Simulation summary

According to BEEF-vdW, CNTa4 [#164] has an energy of formation of -0.70 eV per atom.
At the RPA@r²SCAN level, Cr4NbTi [#216] shows an energy of formation of -0.10 eV per atom.
According to PBEsol, BiCuSn [#216] has an energy of formation of 0.07 eV per atom.
At the r²SCAN level, Ti3PtN [Pm-3m] shows an energy of formation of -1.35 eV per atom.
According to LDA, CdNi6Ta [#123] has an energy of formation of -0.21 eV per atom.
According to TPSS, AlCsTe2 [#140] has an energy of formation of -0.83 eV per atom.
According to r²SCAN, C6Mo3Si2Ti [#156] has an energy of formation of 0.13 eV per atom.
According to BEEF-vdW, Cu2Ta [#139] has an energy of formation of 0.13 eV per atom.
At the HSE06 level, AuKS3 [#15] shows an energy of formation of -0.50 eV per atom.
According to HSE06, BaO6SnTe [#188] (remark: doubtful: it includes the strain energy of another functional's geometry) has an energy of formation of -1.87 eV per atom.
According to HSE06, Zr3VN4 [Pmm2] (remark: doubtful: it includes the strain energy of another functional's geometry) has an energy of formation of -1.52 eV per atom.
At the MACE-MPA-0+D3(BJ) (machine-learned potential) level, As2AuK5 [#166] shows an energy of formation of -0.46 eV per atom.